β-Si3N4(0001) with 6.0 NH2 and 6.0 NH per nm², band of the Si-C stretch of CH3 bonded to Si (the lower in wavenumber of 2 such; one mode per cell) at the reacting site after the step N-H* + SiMe2(NMe2)2 → N-SiMe(NMe2)2* + CH4, 1.5 nm² cell by rev-vdW-DF2 (remark: the product may have lower forms) -> mean length of the stretching bonds 1.881 Å
Mo_4 on clean GaN(101̄0), best structure from the search, no reaction with the substrate by HSE06+D3(BJ)//r2SCAN+rVV10 (remark: the same calculation in r2SCAN+rVV10 missed its lab check; the intact adatom is only metastable; rests on an intact structure that is metastable against reacting with the surface) -> binding energy per atom against isolated adatoms (positive if bound) 1.22 eV
trigonal Te [P3121], interstitial Co by HSE06 hybrid DFT (remark: this charge state isn't settled) -> distance from the Co atom to its nearest neighbour, Te (charge +1) 2.62 Å
amorphous phase of In-Ga-Zn-O with 1:2:1 cation stoichiometry, O atom (neighbours Ga at 1.85 Å (which has 4 O), Ga at 1.86 Å (4 O), In at 2.16 Å (6 O)), defect-free quenched configuration #7, spectral broadening 1 eV, measured ZnO peak used as the energy calibration standard by r2SCAN with half a core hole (remark: not checked against measurements; a learned potential made the glass) -> peak cross-section of the O K-edge absorption (the only peak) 1.26 Mb
the gas-phase ion-pair formation e⁻ + BMe3(NHMe2) → BMe2(NHMe2)⁺ + CH3⁻ + e⁻ by PBE0-D3(BJ)//ωB97X-D3(BJ) (remark: not checked against measurements) -> thermochemical threshold energy at 0 K 8.31 eV
bare C54-TiSi2(001), C atom (in C3H8N; bonded to 3 H and C) of reacted Ti(NEtMe)4 (split into C9H24N3Ti (on Si and Ti) and C3H8N (on Ti)), coverage 0.64 per nm² by RPBE ΔSCF on r2SCAN+rVV10 geometries (remark: not checked against measurements; the thin slab distorts; the surface is metastable, as it has a lower form; other products may be lower) -> core-level C 1s binding-energy shift (relative to C bonded to 3 H and C in gaseous Ti(NEtMe)4, after adding the adsorbate-free surface's work function) -1.38 eV
first transition state in the aqueous cleavage of the Si-Ge bond of Si(OH)2-Ge on an edge of a ten-atom cage cut from silicon and capped with H, as on a (100) face, with Si elsewhere (a cluster model of SiGe) by HF2⁻, 3 further explicit waters, etchant at 1 mol/L, associative path; at this point: Si-F forms by B3LYP-D4/C-PCM -> Si-Ge distance (bond to the leaving group) 2.448 Å, magnitude of the imaginary frequency 143 cm-1, Si-F distance (forming bond) 2.201 Å, angle between the forming bond and the bond to the leaving group 174 degrees
1L CdCl₂ on 1L SnSe₂ in parallel orientation with AbC BcA registry, stacking written from the bottom layer up, anion sites capitalized, lattice mismatch fully accommodated by strain by rev-vdW-DF2 (remark: not checked against measurements; sensitive to the choice of valence shells) -> energy relative to AbC AbC stacking 4.22 meV per unit cell, interlayer spacing between the facing atomic planes 3.103 Å
amorphous phase of In-Ga-Zn-O with 3:2:1 cation stoichiometry, O atom (bonded to 3 In and 1 Ga at 1.85 to 2.43 Å), pristine structure from quench run 6 by r2SCAN with semicore states (remark: such values missed their lab check; a learned potential made the glass) -> quadrupole coupling C_Q of ¹⁷O -2.81 MHz
w-AlN, Ir-on-Al substitution (Ir_{Al}), charge -1, spin 3/2, about C3v symmetry, nucleus: N with 4 Al at 1.89 to 1.90 Å, 3.23 Å from the atom with the most spin by r2SCAN on HSE06 geometries (remark: in a test radical the isotropic part was over 25% off the all-electron value) -> isotropic ¹⁴N hyperfine coupling a 2.38 MHz, axial ¹⁴N hyperfine coupling b (A∥ = a + 2b) 0.40 MHz
shorted metal-ferroelectric-metal structure of Pca2_1 ZrO₂(111) with Ru(0001) as top and bottom electrodes, 6 cation planes thick, hcp Ru strained to fit the film, abrupt single-domain model, polarization counted from cubic fluorite, polarized from bottom to top, with one O vacancy just above cation plane 1 from the bottom (by its place in the cubic fluorite), on a site that is fourfold in the bulk, one per 46 Å², neutral cell by LDA on r2SCAN+rVV10 geometries (remark: not checked against measurements; includes a local reversal of the film's polarization) -> vacancy formation energy (relative to O2 at 0 K, uncorrected) 4.95 eV
Hf₀.₅Zr₀.₅O₂ in the orthorhombic Pbcn structure with 3.12% Zn and 3.12% W substitution on the cation sublattice, σ = 0, single SQS configuration, Hf₁₅Zr₁₅ZnWO₆₄ by r2SCAN+rVV10 -> volume per cation site 36.40 Å³
clean (111) surface of platinum, C atom (in CH3Ga; bonded to 3 H and Ga) of reacted GaMe3 (split into CH3Ga (on Pt) and 2 × CH3 (on Pt)), coverage = 0.94/nm2 by RPBE ΔSCF on r2SCAN+rVV10 geometries (remark: not checked against measurements; other products may be lower) -> core-level C 1s binding-energy shift (relative to C bonded to 3 H and Ga in gaseous GaMe3, after adding the adsorbate-free surface's work function) -0.34 eV
the reaction cyclo[CH(SiI2)CHCHCHCH]* → cyclo[CH(SiI)CHCHCHCH]* + I* on Sc/Si-terminated ScSi(010) (axes c < a < b) by r2SCAN+rVV10//rev-vdW-DF2 (remark: the same calculation in rev-vdW-DF2 missed its lab check; only an estimate, as no saddle converged) -> activation barrier from the adsorbed reactant 0.17 eV
rock-salt CaO with 8 Sr for Ca in 16 formula units, one quasi-random cell, stress-free, space group P1 by r2SCAN+rVV10 (remark: not checked against measurements) -> share of O in the valence band edge 0.94, share of Sr in the valence band edge 0.06, share of Sr in the conduction band edge 0.56, share of Ca in the conduction band edge 0.42
alpha-quartz GeO2 [P3121], Se on O's site by G₀W₀@r2SCAN + r2SCAN relaxation energies (remark: the host's gap may be too narrow; not converged with the cell's size; not checked against measurements) -> transition level above valence band (+1/0) 2.74 eV
amorphous In-Ga oxide (In:Ga = 1:5), Ga atom (bonded to 4 O at 1.84 to 1.92 Å), defect-free, quenched sample 5 by r2SCAN with semicore states (remark: such values missed their lab check; a learned potential made the glass) -> quadrupole coupling C_Q of ⁷¹Ga 21.7 MHz
migration of atomic oxygen out toward the stepped (211) face of iridium, oxygen overlayer of 5.5 atoms/nm² (4 per cell), most loosely bound atom migrating from its most stable interstitial site in the top 2.15 Å to its most stable adsorption site, others left adsorbed by rev-vdW-DF2 + harmonic transition-state theory (remark: not checked against measurements; the highest saddle may be that of a move along the surface; rough, as the saddle is mainly a motion of other atoms; the saddle leads to a state with a displaced host atom) -> log10 of the rate constant in s⁻¹ (200 °C) 12.8, log10 of the rate constant in s⁻¹ (300 °C) 12.9, log10 of the rate constant in s⁻¹ (400 °C) 12.9
bare, unpassivated (001) surface of the monoclinic polymorph of HfO₂, F atom (in C5HF6O2; bonded to C; F-C 1.35 Å; one of 3 alike) of reacted hexafluoroacetylacetone (enol) (split into C5HF6O2 (on Hf and O) and H (on O)), coverage = 0.95/nm2 by PBEsol ΔSCF on r2SCAN+rVV10 geometries (remark: not checked against measurements; the surface is metastable, as it has a lower form; other products may be lower) -> core-level F 1s binding-energy shift (relative to F bonded to C in gaseous Hhfac, a mean over 3 such atoms) -1.84 eV
Ag at the Σ3 (112)[1-10] symmetric tilt grain boundary (coherent twin) in bcc W, substituting for W, 8.13 solute atoms per nm² by PBEsol + Landauer transport (remark: the same calculation in r2SCAN missed its lab check on pure metals' clean boundaries; the solute changed the boundary's structure; may not be converged) -> specific resistance added to the clean boundary's 0.449 fΩ m², specific resistance 1.41 fΩ m², mean electron reflection probability 56.6 %, Landauer conductance per area 0.4003 ×10¹⁵ S/m²
reaction Co(acac)2* → Co(acac)* + acac* on Al/Co-terminated CoAl(110), acac: acetylacetonate by r2SCAN+rVV10//rev-vdW-DF2 (remark: this method puts whole depositions too far uphill; the energy of spin polarization is rev-vdW-DF2's; the program warned about an electronic state; may be bound too weakly, as this method favours another spin; the slab's lower magnetic state isn't used) -> reaction energy (each species adsorbed separately) 0.06 eV
isolated Na adatom on single-layer hexagonal BN by HSE06+D3(BJ)//r2SCAN+rVV10 (remark: the same calculation in r2SCAN+rVV10 missed its lab check on metal adatoms) -> adsorption energy from the free atom (negative if bound) -0.313 eV
amorphous InGaZnO4 with 6.9 OH per nm², band of the O-H stretch of weakly hydrogen-bonded OH bonded to Ga and In (one mode per cell) at the reacting site after the step O-SiH2(NEt2)* + H2O → O-SiH2(OH)* + HNEt2 (earlier: SiH2(NEt2)2 binds at O-H and loses NEt2 as HNEt2), 1.2 nm² cell by rev-vdW-DF2 (remark: not checked against measurements; one small patch, and a learned potential made the glass; the product may have lower forms) -> infrared intensity (per cell, field normal to the surface) 35 km/mol
Ge(110), with one H on each top Ge atom, after adsorbing 17.7 O per nm², reaction O(g) → O(surface), 1.36 nm² cell by RPBE//r2SCAN+rVV10 (remark: r2SCAN+rVV10 missed its lab check on metals; a rebuilt layer, which a real surface needn't reach) -> mean reaction energy (from zero up to this coverage) -5.10 eV